First-principles data

Within ωB97X-D3(BJ), gaseous Ga(N(CH3)2)F2 is found to have a dipole moment of 3.30 D.

Within rev-vdW-DF2, the reaction Al(EtCp)I2* → Al(EtCp)I* + I* on Al/Co-terminated CoAl(110) (remark: this method puts whole depositions too far uphill; a bond is so stretched that an adsorbate may be little more than its pieces) is found to have a reaction energy (each species adsorbed separately) of -0.09 eV.

Within harmonic transition-state theory on optB88-vdW//rev-vdW-DF2, CO<sub>2</sub>* → CO* + O* on the Si-terminated tetragonal MoSi<sub>2</sub>(112) surface (remark: the same calculation in rev-vdW-DF2 missed its lab check on barriers) is found to have a log10 of the forward rate constant in s⁻¹ (200 °C) of 7.8, a log10 of the forward rate constant in s⁻¹ (300 °C) of 8.9, a log10 of the forward rate constant in s⁻¹ (400 °C) of 9.7, a log10 of the backward rate constant in s⁻¹ (300 °C, per site at unit coverages) of 6.5 and a log10 of the reaction probability per collision from the gas (300 °C) of -0.7.

Within PBE0-D3(BJ)//ωB97X-D3(BJ), the reactant complex of the gas-phase protolysis BCl3 + HN(CH3)2 → BCl2N(CH3)2 + HCl (singlet) (remark: not checked against measurements) is found to have an enthalpy at 298 K relative to the separated reactants of -134.3 kJ/mol.

Pca2_1 Hf<sub>0.5</sub>Zr<sub>0.5</sub>O<sub>2</sub>:(Al,Ce) with 12.5% Al and 6.25% Ce on the cation sublattice and 3.12% charge-compensating V_O on the O sublattice (fully relaxed, one Hf<sub>13</sub>Zr<sub>13</sub>Al<sub>4</sub>Ce<sub>2</sub>O<sub>62</sub> SQS, uniform shift-across (SA) switching path through Pbcm, O passing through the cation planes) was studied in r²SCAN+rVV10, where its volume per cation site (at the transition state) equals 32.20 Å³ and its calculated band gap (at the transition state) equals 1.59 eV.

Within ωB97M-V//ωB97X-D3(BJ), the gas-phase ion-pair formation e⁻ + In(allyl)Me2 → InMe2⁺ + allyl⁻ + e⁻ (remark: not checked against measurements) is found to have a thermochemical threshold energy at 0 K of 7.42 eV.

dissociation of adsorbed CH<sub>2</sub>NH into CH<sub>2</sub>N* and H* on Si-terminated TaSi<sub>2</sub>(10-12) was studied in RPBE//rev-vdW-DF2 (remark: not checked against measurements; the surface itself rearranges), where its reaction energy (each species adsorbed separately) equals -0.07 eV.

The B–O complex (B<sub>Si</sub>–O<sub>i</sub>) in 4H-SiC (lowest-energy configuration for each charge state) was studied in HSE06 hybrid DFT (remark: not checked against measurements), where its relaxation volume (charge 0) equals 5.5 Å³, its slope of the formation energy with tensile biaxial strain in the (001) plane (charge 0) equals -140 meV/%, its slope of the formation energy with tensile strain under uniaxial stress along [100] (charge 0, minimum over orientations) equals -123 meV/% and its slope of the formation energy with tensile strain under uniaxial stress along [100] (charge 0, maximum over orientations) equals 79 meV/%.